| compound | symmetry | case | method | result |
|---|---|---|---|---|
| Ti3MoCo2Si3 | Amm2, #38 | - | PBEsol | density of states within about 0.2 eV of the Fermi level 0.566 states/eV per atom; shear modulus (Hill average) 107.0 GPa; Young's modulus (Hill average) 272.1 GPa; Poisson's ratio (Hill average) 0.271; longitudinal speed of sound in a polycrystal 7.457 km/s; transverse speed of sound in a polycrystal 4.177 km/s |
| MoReSe4 | Pmmn, #59 | nanosheet, 2 layers thick | MS-PBEl | density of states within about 0.2 eV of the Fermi level 0.466 states/eV per atom |
| Rh6Al2B(111) | Fm-3m, #225 | t_film = 13.5 Å | PBEsol | density of states within about 0.2 eV of the Fermi level 0.730 states/eV per atom |
| Ta4Cr(100) | I4/m, #87 | t_film = 7.2 Å | HSE06 | density of states within about 0.2 eV of the Fermi level 0.780 states/eV per atom |
| Au3Ag2CuIn2(010) | Cm, #8 | t_film = 4.5 Å | PBEsol | density of states within about 0.2 eV of the Fermi level 0.464 states/eV per atom |
| Mg2La3Au3Sn(010) | Amm2, #38 | t_film = 19.6 Å | PBEsol | density of states within about 0.2 eV of the Fermi level 0.721 states/eV per atom |
| MnP-type PdSn | - | - | PBEsol | density of states within about 0.2 eV of the Fermi level 0.238 states/eV per atom |
| ThAsS(101) | P4/nmm, #129 | t_film = 14.3 Å | r2SCAN+D4 | density of states within about 0.2 eV of the Fermi level 0.384 states/eV per atom |